Q: What does RPBE//rev-vdW-DF2 give for the reaction Ru(cyclo[CH2CHCHCHCHCH])(C6H6)* → Ru(C6H6)* + cyclo[CH2CHCHCHCHCH]* on Ru(10-11)?
A: The activation energy (E_a) relative to the adsorbed reactant state is 0.36 eV.

Q: What does HSE06 give for Pca2_1 HfO2:Y with 6.25% Y on the cation sublattice and 1.56% compensating plus 1.56% uncompensated V_O on the O sublattice (stress-free, one quasi-random Hf30Y2O62 cell, single domain, axis 1 the long one and 3 along the polarization as counted from fluorite) (remark: not checked against measurements)?
A: The d33 is -1.9 pm/V, the d31 is -3.0 pm/V, the d32 is -1.5 pm/V, the d15 is -3.0 pm/V, the d24 is 6.1 pm/V and the d33,f (clamped film, along c) is -3.16 pm/V.

Task: estimate the transition-state theory on optB88-vdW//r2SCAN+rVV10 result for the reaction [C2H3O2]* + HfCl4 → Cl* + [C2H3O2]HfCl3* at a full inhibitor layer of acetic acid (bound by AcOH + OH* → C2H3O2* + H2O; 5.7 per nm²) on native cobalt oxide, modelled as wurtzite CoO(0001) with 5.7 bridging OH/nm² (1.40 nm² cell, gas at 10 Pa) (remark: not checked against measurements; a higher saddle may lie on the way; an unconfirmed saddle; in the adsorbed product the ligand only bridges to the surface; this method nearly closes the oxide's gap; with estimated vibrations).
Answer: log10 of the backward rate constant (s⁻¹) at 250 °C -0.1

Task: estimate the r2SCAN on r2SCAN+rVV10 geometries result for one He atom in amorphous-phase SiO2 (at one cell's lowest site, centred 3.05 Å from the nearest atom of the undisturbed glass, closest contact He to O 3.05 Å) (remark: not checked against measurements; a learned potential made the glass).
Answer: solution energy E_sol (gas-phase reference, negative = bound) -0.01 eV

Q: What does ωB97M-V/SMD//B3LYP-D4 with no outer waters give for Ru(NH3)4(OH)(H2O)⁺ (aq) (octahedral, singlet)?
A: The IAO-derived charge on the ruthenium atom is 0.75 e, the avg. IAO charge per bound NH3 is 0.22 e, the net IAO charge on coordinated hydroxide is -0.67 e, the q_IAO(H2O ligand) is 0.04 e and the IAO partial charge of the most positively charged hydrogen atom is 0.416 e.

Q: What does r2SCAN+rVV10 give for AlEt3 adsorbed on bare Co(0001) (coverage 1.19 per nm², intact) (remark: partly dissociated, with a bond stretched by over 18%; at best metastable, as a reacted form is lower in r2SCAN+rVV10; some Bader basins are ill defined)?
A: The net charge of the adsorbed species by Bader partitioning is 0.25 e.

Q: What does r2SCAN+rVV10 give for CF on a (2×2)-O overlayer at fcc hollows on Ir(111), θ_O = 1/4 ML (coverage 0.98 per nm², intact) (remark: at best metastable, as a reacted form is lower in r2SCAN+rVV10; a bond of the surface opens)?
A: The closest bonding distance of adsorbate C to surface Ir is 1.96 Å, the closest bonding distance of adsorbate C to surface O is 1.25 Å and the largest C-F bond length change, adsorbed minus free molecule is 0.047 Å.

Q: What does r2SCAN+rVV10//rev-vdW-DF2 give for the reaction NiO(Cp)* → NiO* + (Cp)* on Ni(111) (remark: the same calculation in rev-vdW-DF2 missed its lab check)?
A: The activation energy (E_a) relative to the adsorbed reactant state is 0.46 eV.